Task: estimate the rev-vdW-DF2 result for the band of the torsion of OH bonded to Ge (one mode per cell) at the reacting site after the step O-H* + HfCl4 → O-HfCl3* + HCl on Ge(100)-(2×1), with one OH and one H on each dimer, and every OH on the same side of the row (1.3 nm² cell) (remark: not checked against measurements; the product may have lower forms).
Answer: IR intensity per cell from the dynamic dipole normal to the surface 3.0 km/mol

Task: estimate the a mean-field microkinetic model on optB88-vdW//rev-vdW-DF2 (worse than guessing on published processes) result for thermal ALD of Mo3Si on Si-terminated Mo3Si(110) from Mo((CH3)3CN)2(N(CH3)2)2, then SiH2I2 (doses: 10 Pa for 2 s then 100 Pa for 10 s, with 5 s purges) (remark: this model missed its lab check; growth from the precursor alone may be false; the model has no sink for the precursor's carbon, so any that stays limits growth; some by-products' volatility is assumed; saturation is unsure, as dense layers rebuild the surface; no growth of Mo3Si, with solid Si3N4 favoured; that may be false, as this functional puts deposition too far uphill).
Answer: net Mo loading per cycle at T = 200 °C 0.00 atoms/nm² and net Si loading per cycle at T = 200 °C 0.00 atoms/nm²

Task: estimate the r²SCAN result for V_O with NH added, near the amorphous HfO<sub>2</sub>/amorphous In<sub>2</sub>O<sub>3</sub> interface (distance from interface 1 into the amorphous HfO<sub>2</sub>: 5.4 Å) (remark: one site in one model; a nearby site is lower; a lower state of another sort isn't counted; a lower structure may be missing; the passivant doesn't stay bonded at the defect; includes a wider rearrangement of the stack; not checked against measurements).
Answer: dissociation energy into the defect plus a free NH radical (positive if bound), charge +2 conserved 2.81 eV, BE w.r.t. free NH radical (E<sub>F</sub> at amorphous In<sub>2</sub>O<sub>3</sub> VB maximum, positive = bound) 4.07 eV and BE vs. free NH radical (mid-gap E<sub>F</sub> in a-In<sub>2</sub>O<sub>3</sub>, positive = bound) 2.94 eV

Task: estimate the RPBE//rev-vdW-DF2 result for the surface reaction CH<sub>3</sub>CH<sub>2</sub>CHCH<sub>2</sub>_ads → CH<sub>3</sub>CHCHCH<sub>2</sub>_ads + H_ads on single-crystal Ru(10-11).
Answer: reaction barrier measured from the adsorbed reactant 0.22 eV and transition-state energy relative to the gas-phase reactant -0.25 eV

Task: estimate the ωB97X-D3(BJ) result for gaseous Ru(PhEt)(cod) (name: (1,5-cyclooctadiene)(ethylbenzene)ruthenium).
Answer: charge on the Ru atom from Hirshfeld population analysis (HPA) 0.33 e, Hirshfeld charge on the ethylbenzene ligand 0.04 e and Hirshfeld charge on the 1,5-cyclooctadiene ligand -0.37 e

Q: What does ωB97M-V//ωB97X-D3(BJ) give for the gas-phase dissociative ionization e⁻ + SiH(NMe2)3 → SiH(NMe2)2⁺ + NMe2 + 2 e⁻ (remark: not checked against measurements)?
A: The E<sub>th</sub> (thermochemical, 0 K) is 9.52 eV.

Q: What does r2SCAN ΔSCF on HSE06 geometries give for the mean line of the regular In atoms inside the In0.5Al0.5As in a stack of pseudomorphic In<sub>0.5</sub>Al<sub>0.5</sub>As/In<sub>0.5</sub>Ga<sub>0.5</sub>As(001) (remark: one small model of the interface; the alloy is an ordered stand-in; includes this model's interface dipole)?
A: The indium 3d binding energy minus its average over the interior of the In<sub>0.5</sub>Ga<sub>0.5</sub>As is 0.09 eV.

Q: What does HSE06 give for free-standing GaS monolayer with Ge at the Ga site (remark: not checked against measurements)?
A: The formation energy when neutral (from diamond-structure Ge and solid Ga) is 2.26 eV.

Task: estimate the r²SCAN result for hexagonal Hf<sub>5</sub>Si<sub>3</sub> (space group P6<sub>3</sub>/mcm) (cell and coordinates from the r²SCAN meta-GGA).
Answer: Fermi velocity averaged over the Fermi surface 4.40 ×10⁵ m/s

Q: What does r2SCAN+rVV10 + SOC give for Mo_S in free-standing monolayer 2H-MoS<sub>2</sub> under 4% biaxial tensile strain (remark: such values missed their lab check)?
A: The (0/+) defect level above the top of the valence band is -0.26 eV, the donor ionization energy (0/+) is 1.14 eV, the (+1/0) charge transition level relative to the vacuum level is -6.16 eV, the acceptor ionization energy (-/0) is 0.90 eV, the (-/0) defect level below the bottom of the conduction band is -0.03 eV and the (0/-1) charge transition level relative to the vacuum level is -5.00 eV.

Task: estimate the r2SCAN+rVV10 result for TiCl<sub>4</sub> adsorbed at the hydroxylated (001) surface of anatase TiO<sub>2</sub>, with a terminal OH density of 4.7 nm⁻² (adsorbed as the whole molecule, 0.78 per square nanometre) (remark: the real surface's reconstruction is left out; a bond of the surface opens).
Answer: shortest Cl(adsorbate)-Ti(surface) bond length 2.56 angstrom, shortest Ti(adsorbate)-O(surface) bond length 1.75 angstrom, shortest H···Cl hydrogen-bond distance (surface O-H donor) 2.51 angstrom and largest Ti-Cl bond length change upon adsorption 0.203 angstrom

Task: estimate the ωB97M-V//PBE0-D3(BJ) result for gaseous [Cu(iPr-fmd)]2 (iPr-fmd: N,N'-diisopropylformamidinato).
Answer: ground-state spin multiplicity, M = 2S + 1 1